Calculated properties

At the DFT (r2SCAN) level, CsSr2SbO in P4/mmm shows a calculated band gap of 0.22 eV. According to DFT (r2SCAN), SrIn2I4 in C2/m (at 4 GPa) has a volume of 34.8 Å³ per atom. At the DFT (r2SCAN) level, Y6WO12 in R-3 (-2.4% uniaxial strain along [0001]) (remark: without LO-TO splitting) shows a highest zone-center phonon frequency of 816 cm⁻¹. According to optB88-vdW, At3CsRb2 in #164 has a volume of 55.9 Å³ per atom. At the DFT-PBEsol level, F14NbSr2Ta in #6 (+0.75% biaxial strain in the (001) plane) shows a static dielectric constant of 10.1. At the SevenNet-l3i5 (machine-learned potential) level, Cs2Pb2Se4Sr in #12 (-1.5% biaxial strain in the (001) plane, other dimensions held) shows an energy relative to the unstrained cell of 2.264 meV/atom and a mean in-plane stress, positive in tension of -0.646 GPa. At the DFT (r2SCAN) level, CoGe4Ni in #166 (at 5 GPa) shows a density of states within about 0.2 eV of the Fermi level of 0.253 states/eV per atom. According to DFT-PBEsol, KNa4CuO2Se in P4/mmm has a lowest optical phonon at the zone centre (negative if imaginary) of 73.87 cm⁻¹, a mean electronic relative permittivity of 3.644, a mean lattice thermal conductivity at 300 K of 1.691 W/(m K), a lattice thermal conductivity across the c axis at 300 K of 1.866 W/(m K), a lattice thermal conductivity along the c axis at 300 K of 1.340 W/(m K) and a mean lattice thermal conductivity at 300 K with a single isotope of each element of 1.698 W/(m K). According to DFT-PBEsol, Al4CaCuGe2 in #166 (on the lattice of CaAuAl4Ge2) (remark: without LO-TO splitting) has a highest zone-center phonon frequency of 290 cm⁻¹. At the DFT-PBEsol level, Ca3SnF2 in Cmcm (+0.8% biaxial strain in the (001) plane) shows a volume of 22.6 Å³ per atom. According to DFT-PBEsol, ordered Ga0.5Al0.5N in #8 (remark: without LO-TO splitting) has a highest zone-center phonon frequency of 703 cm⁻¹. At the PET-OMat-S+D3(BJ) (machine-learned potential) level, MgSe4Te2Zn5 in #157 (remark: without LO-TO splitting) shows a highest zone-center phonon frequency of 278 cm⁻¹. At the HSE12 level, φ-AgIn2 in I4/mcm (remark: doubtful: differences from other cells or methods may come from unequal k-meshes, smearings or other settings; without LO-TO splitting) shows a highest zone-center phonon frequency of 179 cm⁻¹. According to DFT-PBEsol, ZrRuPdGa in F-43m (on the lattice of ZrRuCoGa) has a density of states within about 0.2 eV of the Fermi level of 0.638 states/eV per atom, a mean Fermi velocity of 3.955 10⁵ m/s, a Drude plasma energy (mean over directions) of 4.509 eV and a resistivity times mean free path, ρλ (mean over directions) of 10.37 10⁻¹⁶ Ω m². At the mBEEF level, Hf2SSe5Zr in #8 shows a formation energy of -1.38 eV per atom. According to DFT-PBEsol, AsBr6K2Tl in #146 has an elastic constant C13 of 14.23 GPa, an elastic constant C33 of 16.81 GPa, an elastic constant C44 of 9.62 GPa, a Poisson's ratio (Hill average) of 0.350, a longitudinal speed of sound in a polycrystal of 2.487 km/s and a transverse speed of sound in a polycrystal of 1.195 km/s. According to TASK, BrI2Sc in #12 (at 1.5 GPa) has a calculated smallest direct gap of 2.001 eV. According to r2SCAN+rVV10, AgCs3Te in #176 (remark: doubtful: it includes the strain energy of another functional's geometry) has a formation energy of -0.70 eV per atom. At the DFT-PBEsol level, Cd2Sb2O7 in C2/m shows a lowest optical phonon at the zone centre (negative if imaginary) of 69.58 cm⁻¹, a mean electronic relative permittivity of 4.300 and a long-wavelength refractive index (mean over directions) of 2.074. According to DFT (r2SCAN), H6NaOsY in #216 (at 8 GPa) has a volume of 8.8 Å³ per atom. At the AM05 level, HN2Sr2 in #15 shows a volume of 17.8 Å³ per atom. At the PET-OMAD-S+D3(BJ) (machine-learned potential) level, Cd2Mg2S3Te in #160 shows a volume of 24.9 Å³ per atom. According to hybrid DFT (HSE06), Al2As2GaP in #119 (+1.2% biaxial strain in the (001) plane) has a calculated smallest direct gap of 2.076 eV. At the WC level, HfNi2P2 in #164 (on the lattice of TaNi2P2) shows a density of states within about 0.2 eV of the Fermi level of 0.701 states/eV per atom. At the TASK level, SnSi2 in I41/amd (-0.75% biaxial strain in the (001) plane) shows a calculated band gap of 0.58 eV. According to hybrid DFT (HSE06), MgCd2ZnSO3 in Pm (+0.8% uniaxial strain along [010]) has a calculated band gap of 1.76 eV. According to PET-OMAD-S (machine-learned potential), Ga5P2As2Sb in R3m (+1% biaxial strain in the (10-10) plane, other dimensions held) (remark: without LO-TO splitting) has a highest zone-center phonon frequency of 343 cm⁻¹. At the SevenNet-l3i5 (machine-learned potential) level, BaCu4Sb4Sr3 in #12 shows a shear modulus (Hill average) of 20.97 GPa, a Young's modulus (Hill average) of 54.62 GPa, a highest zone-centre vibration of the computed cell of 150.7 cm⁻¹, an energy of mixing from BaCuSb and SrCuSb in the P63/mmc structure of 1.220 meV/atom, a Poisson's ratio (Hill average) of 0.302 and a longitudinal speed of sound in a polycrystal of 3.572 km/s. According to vdW-DF2, ordered Sc0.75Al0.25N in #12 (+0.75% biaxial strain in the (001) plane) has a volume of 11.4 Å³ per atom. At the hybrid DFT (HSE06) level, C2NbSiTi2 in #186 shows a density of states within about 0.4 eV of the Fermi level of 0.247 states/eV per atom. According to PET-MAD-S 1.6 (machine-learned potential), NaAlTe2 in I-42d has a shear modulus (Hill average) of 7.95 GPa, a Young's modulus (Hill average) of 21.46 GPa, an elastic constant C11 of 48.52 GPa, an elastic constant C12 of 21.19 GPa, an elastic constant C13 of 22.03 GPa and an elastic constant C33 of 20.30 GPa. According to DFT (r2SCAN), In4Pt in #221 (on the lattice of CoIn4) has a mean distance to the nearest neighbour of 2.682 Å and a mean distance from the Pt site to its 6 nearest neighbours of 2.477 Å.